formula; symmetry; system; functional; remark; result
CaCu2O2; #141; -1.6% [110] uniaxial strain; r²SCAN; -; "energy relative to the unstrained cell 0.813 meV/atom; uniaxial stress, positive in tension -1.057 GPa"
hexagonal ZnS; -; biaxial ε_∥ = -2%, (0001) plane; PBE; -; "energy relative to the unstrained cell 7.871 meV/atom; mean in-plane stress, positive in tension -3.054 GPa"
SrCd2As2; #164; biaxial ε_∥ = -1.2%, (0001) plane; PBEsol; -; "energy relative to the unstrained cell 3.066 meV/atom; mean in-plane stress, positive in tension -1.525 GPa"
vacancy-ordered double perovskite Rb2PdI6; -; +3% strain along the [111] axis, no transverse cell relaxation; PET-OMat-S (machine-learned potential); -; "energy relative to the unstrained cell 1.791 meV/atom; uniaxial stress, positive in tension 0.441 GPa"
GeS2; -; freestanding sheet, +3% in-plane uniaxial strain perpendicular to the shortest lattice vector, other dimensions fixed; vdW-DF-cx; -; "energy relative to the unstrained cell 8.185 meV/atom; uniaxial stress, positive in tension 2.060 N/m"
ZrWC2; #187; biaxial ε_∥ = +2%, (0001) plane; PET-OMat-S (machine-learned potential); -; "energy relative to the unstrained cell 16.76 meV/atom; mean in-plane stress, positive in tension 11.01 GPa"
CdZn2O3; Imm2; +3% biaxial strain in the (001) plane; PBEsol; -; "energy relative to the unstrained cell 4.970 meV/atom; mean in-plane stress, positive in tension 1.945 GPa"
MgZn3O4; Cm; +1.8% shear strain between [010] and [100]; LDA; -; "energy relative to the unstrained cell 0.437 meV/atom; shear stress 0.703 GPa"
Ruddlesden-Popper Sr2TiO4; #139; +1.5% biaxial (100) strain at constant perpendicular cell length; r²SCAN; -; "energy relative to the unstrained cell 6.174 meV/atom; mean in-plane stress, positive in tension 4.640 GPa"
VMo4; #69; -4.5% [100] uniaxial strain; PET-OMAD-S (machine-learned potential); -; "energy relative to the unstrained cell 31.82 meV/atom; uniaxial stress, positive in tension -15.56 GPa"
LaYO3; P3m1; -3.6% biaxial strain in the (11-20) plane, other dimensions held; PBE; -; "energy relative to the unstrained cell 35.42 meV/atom; mean in-plane stress, positive in tension -10.95 GPa"
CdMgGa4O8; F-43m; -1% biaxial strain in the (001) plane; PBEsol; -; "energy relative to the unstrained cell 1.295 meV/atom; mean in-plane stress, positive in tension -1.773 GPa"
SnGeSi4O12; #5; biaxial ε_∥ = +2%, (001) plane; PBE; -; "energy relative to the unstrained cell 2.439 meV/atom; mean in-plane stress, positive in tension 1.715 GPa"
Ga5P2AsSb2; #8; -3% [001] uniaxial strain; PBEsol; -; "energy relative to the unstrained cell 8.694 meV/atom; uniaxial stress, positive in tension -3.789 GPa"
Si8C5Ge3; #8; +2.4% strain along the [001] axis, no transverse cell relaxation; r²SCAN; doubtful; energy relative to the unstrained cell 6.586 meV/atom
alpha-quartz SiO2; P3221; +3% uniaxial strain along [1-100]; non-SCC DFTB (tight binding); -; "energy relative to the unstrained cell 2.228 meV/atom; uniaxial stress, positive in tension 2.012 GPa"
Ga2AlAs3; #156; biaxial ε_∥ = -1.5%, (0001) plane; GFN1-xTB (tight binding); -; "energy relative to the unstrained cell 4.031 meV/atom; mean in-plane stress, positive in tension -1.941 GPa"
MoSTe; #160; -2.4% biaxial (0001) strain at constant perpendicular cell length; rev-vdW-DF2; -; "energy relative to the unstrained cell 17.69 meV/atom; mean in-plane stress, positive in tension -5.675 GPa"
Ge2SiN4; #11; biaxial ε_∥ = +3%, (001) plane; LDA; doubtful; energy relative to the unstrained cell 24.15 meV/atom
Ga4TeSe2S; #160; -0.75% [11-20] uniaxial strain; PET-MAD-S 1.6+D3(BJ) (machine-learned potential); -; "energy relative to the unstrained cell 0.348 meV/atom; uniaxial stress, positive in tension -0.631 GPa"
Sc2GaAl3N6; Cm; +1% uniaxial strain along [100], other dimensions held; MACE-MPA-0 (machine-learned potential); -; "energy relative to the unstrained cell 0.846 meV/atom; uniaxial stress, positive in tension 2.691 GPa"
Ge2SeTe; P21/m; +2.4% shear strain between [010] and [100]; rev-vdW-DF2; -; "energy relative to the unstrained cell 2.414 meV/atom; shear stress 1.266 GPa"
WC-type NbN; P-6m2; +2.4% biaxial strain in the (10-10) plane, other dimensions held; PET-OMat-S (machine-learned potential); -; "energy relative to the unstrained cell 30.42 meV/atom; mean in-plane stress, positive in tension 17.19 GPa"
2H-WSe2; -; biaxial ε_∥ = -3.6%, (0001) plane; PBE+D3(BJ); -; "energy relative to the unstrained cell 40.70 meV/atom; mean in-plane stress, positive in tension -9.737 GPa"
LiLaPbP2; #47; -2.25% biaxial (001) strain at constant perpendicular cell length; PET-OMat-S (machine-learned potential); -; "energy relative to the unstrained cell 11.23 meV/atom; mean in-plane stress, positive in tension -3.781 GPa"
TiGe3O8; C2/m; +2% biaxial strain in the (010) plane; PET-OMAD-S+D3(BJ) (machine-learned potential); -; "energy relative to the unstrained cell 8.351 meV/atom; mean in-plane stress, positive in tension 6.696 GPa"
NiAs-type MoN; -; +2.25% strain along the [0001] axis, no transverse cell relaxation; SevenNet-l3i5 (machine-learned potential); -; "energy relative to the unstrained cell 11.34 meV/atom; uniaxial stress, positive in tension 15.41 GPa"
Ti2Sn2S7Se; -; freestanding sheet, uniaxial ε = +0.8% along the shortest lattice translation; PET-MAD-S 1.6 (machine-learned potential); -; "energy relative to the unstrained cell 0.498 meV/atom; uniaxial stress, positive in tension 0.534 N/m"
ZrTiO4; #11; biaxial ε_∥ = -1.5%, (100) plane; SevenNet-l3i5 (machine-learned potential); -; "energy relative to the unstrained cell 4.660 meV/atom; mean in-plane stress, positive in tension -4.501 GPa"
β-Si3N4; -; biaxial ε_∥ = -1.5%, (10-10) plane; PET-OMAD-S (machine-learned potential); -; "energy relative to the unstrained cell 6.657 meV/atom; mean in-plane stress, positive in tension -6.907 GPa"
BiNb2SbS4; #164; +1% biaxial (0001) strain at constant perpendicular cell length; PBE; -; "energy relative to the unstrained cell 2.448 meV/atom; mean in-plane stress, positive in tension 1.970 GPa"
BeO; #216; biaxial ε_∥ = +0.8%, (111) plane; Tersoff (force field); -; "energy relative to the unstrained cell 1.592 meV/atom; mean in-plane stress, positive in tension 4.242 GPa"